DFT results

When VW2MoSi8 (space group P4/mmm, no. 123) is calculated with OFR2, the DOS near E_F (about ±0.4 eV) is 0.229 states/eV per atom. When a neutral As-site vacancy (V_{As}) in BaNbAs (space group P4/nmm, no. 129) (48-atom simulation cell) is calculated with rev-vdW-DF2, the DOS near E_F (about ±0.4 eV) is 0.519 states/eV per atom.